Computed values

beta-silicon nitride [#176], interstitial O atom, charge -2, no free-carrier scattering, 1e20 defects/cm³, averaged over directions; HSE06 (partly with r²SCAN force constants) + T-matrix and Boltzmann transport (remark: the same calculation in r2SCAN missed its lab check on dopants that give free carriers; the defect's scattering is probably a little low; this method makes the pure crystal's conductivity far too high); thermal resistivity increment ΔW (300 K): 4.0 m K/kW